Within r2SCAN, CdInF$_5$ (space group C2/c) is found to have a formation energy of -2.62 eV/atom. Rb$_3$LaSc$_2$Se$_6$ (space group C2/m) was studied in r²SCAN + SOC, where its valence spin splitting equals 0.00 meV, its valence spin splitting coefficient α equals 0.00 eV Å, its conduction spin splitting equals 0.00 meV and its conduction spin splitting coefficient α equals 0.00 eV Å. Within r2SCAN, CuAu-ordered Ga2AsP (space group P-4m2) is found to have an electron density of states mass of 0.41 m_e, an effective density of conduction states at 300 K of 6.7e+18 per cm³, a distance to the next conduction band of 0.03 eV, a hole mass of 0.38 m_e, a hole density of states mass of 1.0 m_e and an effective density of valence states at 300 K of 2.6e+19 per cm³. Within r²SCAN+rVV10, SrZn$_2$Bi$_2$ (space group I4/mmm) is found to have a states at Fermi level with spin-orbit coupling of 0.21 per eV per atom. Within r2SCAN, Sc$_4$In$_5$Al$_2$ (space group P2/m) is found to have a shear modulus of 47.2 GPa, a Young's modulus of 117 GPa, a Poisson ratio of 0.24, a density of 5.66 g/cm³, a hydrostatic bulk modulus of 74.0 GPa and a universal anisotropy index of 0.35. CrNi$_6$Ag (space group P4/mmm) was studied in r2SCAN, where its log moment slope with log volume equals 2.18 and its hydrostatic bulk modulus equals 181 GPa. C$_{11}$H$_{10}$Cl$_2$CuIN$_2$S$_2$ (space group P$\bar{1}$) was studied in r²SCAN+rVV10, where its mean Bader charge (Cl) equals -0.25 e. Within r²SCAN+rVV10, Cs$_2$CeThSe$_4$ (space group P2/m) is found to have a mean Bader basin volume (Cs) of 38.0 Å³, a mean Bader basin volume (Ce) of 22.4 Å³, a mean Bader basin volume (Th) of 23.5 Å³ and a mean Bader basin volume (Se) of 37.8 Å³. Na3GaSe3 (space group P21/c) was studied in r²SCAN+rVV10 shifted to the HSE06 gap, where its refractive index at 589 nm (along b) equals 2.23, its refractive index at 589 nm (at 56° from a) equals 2.26 and its refractive index at 589 nm (at 27° from c) equals 2.28. Within r2SCAN, Mo$_3$PtCuN (space group P2$_1$3) is found to have a field gradient Vzz (Mo) of 7.43 ×10²¹ V/m², a field gradient's asymmetry (Mo) of 0.76, a quadrupole coupling size (Mo) of 3.95 MHz, a highest NQR line (Mo) of 1.09 MHz, a field gradient Vzz (Cu) of 1.78 ×10²¹ V/m² and a field gradient's asymmetry (Cu) of 0.00. PuTaN$_3$ (space group Pnma) was studied in r2SCAN, where its electron mass (along c) equals 1.7 m_e, its electron mass (along b) equals 1.9 m_e and its electron mass (along a) equals 3.2 m_e. HfZrN$_2$ (space group R$\bar{3}$m) was studied in r2SCAN, where its unscreened plasma energy of free electrons equals 7.88 eV, its least unscreened plasma energy over polarisations equals 7.17 eV, its lowest plasmon equals 3.37 eV, its width of clear window above plasmon equals 0.00 eV, its plasmonic quality −ε1/ε2 at 633 nm equals 6.7 and its sunlight absorbed by an opaque piece equals 12 %. Within r2SCAN, Cr$_2$MnRu (space group Pmmm) is found to have a mean Bader charge (Cr) of 0.37 e, a mean Bader charge (Mn) of 0.37 e and a mean Bader charge (Ru) of -1.11 e. Within r²SCAN+U, Mn2TiO4 (space group P4322) is found to have a field gradient Vzz (Ti) of -0.70 ×10²¹ V/m², a field gradient's asymmetry (Ti) of 0.34, a quadrupole coupling size (Ti) of 4.15 MHz and a highest NQR line (Ti) of 0.879 MHz. Within HSE06, AgBi$_2$Se$_3$F (space group P2$_1$/m) is found to have a calculated band gap of 1.19 eV. Within r²SCAN+rVV10 shifted to the HSE06 gap, Rb$_2$Pb$_2$S$_3$ (space group C2/c) is found to have a calculated onset above band gap of 0.46 eV, an onset of direct absorption at 10 per μm of 3.09 eV, a direct absorption at 589 nm of 0.00 per μm and an efficiency of an ideal solar cell 0.5 μm thick by direct absorption of 6.2 %. Within r2SCAN, NpCoBeP$_2$ (space group I$\bar{4}$m2) is found to have a nearest neighbours (Be–P) of 2.20 Å, a nearest neighbours (Co–P) of 2.20 Å and a nearest neighbours (Np–P) of 2.95 Å. La$_2$Pd$_2$Ga$_3$ (space group C2/m) was studied in r2SCAN, where its elastic constant (C44) equals 46.1 GPa, its elastic constant (C55) equals 28.5 GPa, its elastic constant (C66) equals 24.2 GPa, its elastic constant (C15) equals 15.4 GPa, its elastic constant (C25) equals -15.6 GPa and its elastic constant (C35) equals 5.3 GPa. Within r2SCAN, CrPd$_6$Au$_5$ (space group Immm) is found to have a calculated band gap of 0.00 eV. Within r2SCAN, Ba2ZrRuO6 (space group Fm-3m) is found to have a log moment slope with log volume of 0.13 and a hydrostatic bulk modulus of 175 GPa. Ba2Au3Al4Ge (space group P-4m2) was studied in r2SCAN, where its formation energy equals -0.59 eV/atom. Within HSE06, K$_2$CaCu$_3$F$_{12}$ (space group C2/m) is found to have a calculated band gap of 0.00 eV. HfZrCu$_6$ (space group R$\bar{3}$) was studied in r2SCAN, where its interband ε2 (0.5 eV) equals 32, its interband ε2 (0.75 eV) equals 18, its interband ε2 (1 eV) equals 23, its interband ε2 (1.25 eV) equals 23, its interband ε2 (1.5 eV) equals 22 and its interband ε2 (2 eV) equals 21. Within r2SCAN, TaCrB (space group Pnma) is found to have a colour CIELAB (L*) of 78, a colour CIELAB (a*) of 0.00, a colour CIELAB (b*) of 1 and a colour CIELAB (C*) of 1.